DFT results

When interstitial H near the interface of HfO2/SiO2 on Si(001) (2.8 Å into the amorphous SiO2 from interface 3, the second interface of SiO2 with HfO2, bonded to 1 O at charge +1, bonded to 1 Hf at charge -1) is calculated with hybrid DFT (HSE06) (remark: one site in one model; this method missed its lab check), the ε(+1/-1) − E_VBM, Si is 0.72 eV, the thermodynamic transition level (+1/-1), energy below the conduction band minimum of Si is 0.41 eV, the +1/-1 CTL referenced to the VBM of amorphous HfO2 is 3.93 eV, the depth of the (+1/-1) defect level below the conduction band edge of amorphous HfO2 is 1.62 eV, the +1/-1 CTL referenced to the VBM of amorphous SiO2 is 4.53 eV and the depth of the (+1/-1) defect level below the conduction band edge of amorphous SiO2 is 2.94 eV.